Simulation summary

Cd4LaZn (space group Pmma) / vdW-DF2 (remark: doubtful: it includes the strain energy of another functional's geometry) / E_f -0.20 eV per atom